bixbyite indium sesquioxide, carbon interstitial (C_i), at the lowest point of the migration energy curve by HSE06 (remark: a rival form or path lies close; not checked against measurements) -> defect relaxation volume in charge state +4 at EF = E_VBM 21.9 Å³, relaxation volume for q = +4, EF at the CBM 45.7 Å³
wurtzite aluminum nitride (P63mc), hydrogen–zinc defect pair (H_i–Zn_Al), lowest-energy configuration for each charge state by DD-r²SCAN (remark: not checked against measurements) -> defect relaxation volume in charge state +1 at EF = E_VBM 8.7 Å³, relaxation volume for q = +1, EF at the CBM 15.8 Å³, biaxial strain coefficient of the formation energy ((001) plane, tensile strain positive) in charge state +1, Fermi energy at the valence-band maximum -24 meV/%, strain derivative of the defect formation energy for uniaxial stress along [100] (tensile strain positive), charge state +1, EF at the VBM, minimum over defect orientations -45 meV/%, max. dE_f/dε over orientations (uniaxial stress ∥ [100], tensile ε > 0, q = +1, EF = E_VBM) 10 meV/%
alpha-Al2O3 (R-3c), N on O's site next to N on O's site, in its lowest form at each charge by DD-r²SCAN (remark: not checked against measurements) -> defect relaxation volume in charge state +2 at EF = E_VBM 8.0 Å³, relaxation volume for q = +2, EF at the CBM 24.1 Å³
tetragonal rutile stannic oxide, copper dopant on a tin site (Cu_Sn), lowest-energy configuration for each charge state by HSE06 (remark: not checked against measurements) -> defect relaxation volume in charge state +1 at EF = E_VBM -2.0 Å³, relaxation volume for q = +1, EF at the CBM 6.8 Å³
rutile GeO2 (P42/mnm), N on O's site next to a vacancy of O, in its lowest form at each charge by HSE06 (remark: not checked against measurements) -> defect relaxation volume in charge state +2 at EF = E_VBM 4.9 Å³, relaxation volume for q = +2, EF at the CBM 21.8 Å³
TiSi2 (titanium disilicide) (Cmcm), fluorine interstitial (F_i), ground-state configuration, F adjacent to 1 Si and 2 Ti by r2SCAN (remark: rough, from a coarse k-mesh) -> trace of the relaxation volume tensor 15.3 Å³
β-silicon nitride (P63/m), oxygen–carbon defect pair (O_i–C_N), lowest-energy configuration for each charge state by HSE06 (remark: not checked against measurements) -> defect relaxation volume in charge state +1 at EF = E_VBM 12.9 Å³, relaxation volume for q = +1, EF at the CBM 15.1 Å³, biaxial strain coefficient of the formation energy ((001) plane, tensile strain positive) in charge state +1, Fermi energy at the valence-band maximum -495 meV/%, strain derivative of the defect formation energy for uniaxial stress along [100] (tensile strain positive), charge state +1, EF at the VBM, minimum over defect orientations -180 meV/%, max. dE_f/dε over orientations (uniaxial stress ∥ [100], tensile ε > 0, q = +1, EF = E_VBM) -102 meV/%
monoclinic hafnium dioxide, cobalt dopant on a hafnium site (Co_Hf), lowest-energy configuration for each charge state by HSE06 (remark: not checked against measurements) -> defect relaxation volume in charge state -1 at EF = E_VBM -2.1 Å³, relaxation volume for q = -1, EF at the CBM -2.2 Å³